DFT results

RPBE ΔSCF on r²SCAN+rVV10 geometries run on pristine (010) facet of Pnma NiSi (smallest lattice constant b), C atom (bonded to H and 2 C; one of 2 alike) of intact adsorbed MgCp2, θ = 0.89 nm⁻² (remark: not checked against measurements; the thin slab distorts; the surface is metastable, as it has a lower form; partly dissociated, with a bond stretched by over 18%; at best metastable, as a reacted form is lower) finished: core-level C 1s binding-energy shift (relative to C bonded to H, 2 C and Mg in gaseous MgCp2, after adding the adsorbate-free surface's work function) = -1.02 eV
DD-r²SCAN run on 4H-SiC, phosphorus-for-silicon substitution complexed with an oxygen-for-carbon substitution, global-minimum configuration found for each charge state (remark: not checked against measurements) finished: relaxation volume in charge state +2 with the Fermi level at the valence band maximum = -0.3 Å³, charge-state +2 relaxation volume, Fermi level pinned to the conduction band edge = 0.6 Å³, linear strain dependence of the formation energy under in-plane biaxial tension on (001), defect charge +2, Fermi level pinned at the valence band edge = -122 meV/%, strain derivative of the defect formation energy for uniaxial stress along [100] (tensile strain positive), charge state +2, E_F at the VBM, minimum over defect orientations = -96 meV/%, upper limit over orientations of the formation energy vs. tensile strain slope, uniaxial stress along [100], charge +2, Fermi energy at the valence band edge = 47 meV/%
optB88-vdW//rev-vdW-DF2 run on the reaction CH3CH2CH2CH3* → CH3CH2CH2CH2* + H* on Ru(10-11) (remark: not checked against measurements) finished: reaction energy at infinite separation of the adsorbed species = -0.26 eV
RPBE ΔSCF on r²SCAN+rVV10 geometries run on bare Mo(110), O atom (in C5MoO5; bonded to C, and to Mo of the surface) of the adsorbed product of the step Mo(CO)6 → Mo(CO)5* + CO*, coverage 0.89 per nm² (remark: its lab check passed, but had no case like this; the product may have lower forms) finished: O 1s binding energy (referenced to the Fermi level, calibrated to one measured line) = 530.79 eV
CCSD(T)//ωB97X-D3(BJ) run on gas-phase dissociation YCp → Y + Cp (remark: not checked against measurements; a ground state's spin is unsure; an atom's spin-orbit lowering may be too small) finished: BDE at 0 K = 4.26 eV
scalar-relativistic r²SCAN run on single gas-phase pair of neutral Rb and Tc atoms, minimum-energy electronic state among those found (remark: the basis may hold a barely bound electron too tightly) finished: HOMO eigenvalue at an interatomic distance of 0.35 Å = -0.48 eV
r2SCAN meta-GGA run on Zr (P6_3/mmc), migration of the copper interstitial finished: μ(Cu) in the lowest-energy state = 0.0 Bohr magnetons, ground-state relaxation volume = 15.7 Å³, d_min(Cu-Zr) in the lowest-energy configuration = 2.45 Å
RPBE//r²SCAN+rVV10 run on α-cristobalite SiO2(101) with 4.9 single silanols per nm², reaction O-Sn(NMe2)3* + NH2 → O-Sn(NMe2)2(NMeCH2)* + NH3 (hydrogen abstraction by a radical; following O-H* + Sn(NMe2)4 → O-Sn(NMe2)3* + HNMe2; the grafted Sn is bonded to one O of the surface), 1.63 nm² cell (remark: not checked against measurements; a lower path may exist; depends on whether the radical takes a hydrogen bond) finished: activation barrier relative to the adsorbed state = -0.02 eV, apparent activation energy (TS relative to the separated reactants) = -0.11 eV, activation energy of the reverse reaction starting from the adsorbed products = 0.71 eV, maximum uphill energy along the full pathway through desorption, from any state to any later one = 0.00 eV